With HSE, we obtain for Zr2Te (P63/mmc) (on the lattice of Ti2Te) a bulk modulus of 207 GPa. With PBEsol+DMFT, we obtain for SnFeAgSe4 (Imma) (under biaxial strain of -1% in the (001) plane) a largest lasting moment of a d shell in the paramagnet of 0.935 μB, a largest instantaneous moment of a d shell of 1.766 μB and a mass enhancement of the quasiparticles of 1.862. With GGA-PBEsol, we obtain for NbAlLu2O7 (Cm) an elastic Debye temperature of 375.7 K. With GGA-PBEsol, we obtain for PtRh2ScB (P4/mmm) a formation energy of -0.80 eV/atom.